crystal  symmetry  case  functional  result
Co3CuAl2  P3m1  -  PET-OMat-S (machine-learned potential)  formation energy per atom -0.07 eV atom⁻¹
ordered Hf0.5Zr1.5Pd  P4mm, #99  (110) facet, film 4.7 angstroms in thickness  DFT-PBEsol  vacuum work function 4.01 eV